Computed values

Task: estimate the r2SCAN+rVV10 result for a shorted capacitor of tetragonal (P4mm) PbTiO3 (001) on SrO-ended SrRuO3(001) and under Al(001) (17 cation planes terminated by TiO2, cubic perovskite SrRuO3 and fcc Al electrodes strained to the film, abrupt, single domain, P pointing away from the top electrode) (remark: not checked against measurements; an electrode reconstructed).
Answer: out-of-plane strain in the film's middle (relative to the bulk at the same in-plane lattice) -0.4 %

Task: estimate the r2SCAN+rVV10 result for a shorted PbTiO3-based FeCAP (P4mm phase, (001) orientation) with Cr(001) electrodes (16 cation planes thick, ending in TiO2 below and PbO above, bcc Cr strained to fit the film, abrupt single-domain model, polarized away from the top interface) (remark: not checked against measurements).
Answer: out-of-plane strain in the film's middle (relative to the bulk at the same in-plane lattice) -0.5 % and mean out-of-plane polar cation-anion offset in the bulk 0.41 Å

Task: estimate the r2SCAN+rVV10 result for a wurtzite-type ZnO(0001) layer contacted on both sides by grounded WSi2(110) electrodes (8-cation-plane film, tetragonal WSi2 coherently strained to the film, abrupt interfaces, single domain) (remark: not checked against measurements; the electrode is strained by up to 5.8%).
Answer: out-of-plane strain in the film's middle (relative to the bulk at the same in-plane lattice) 0.3 %